With PBEsol on HSE06 bands with spin–orbit coupling, we obtain for wurtzite BP a hole mobility parallel to c at T = 300 K of 1647 cm² V⁻¹ s⁻¹. When BP (sphalerite, low-temperature, F-43m) is measured, the hole mobility is 70 cm²/(V s) (298 K).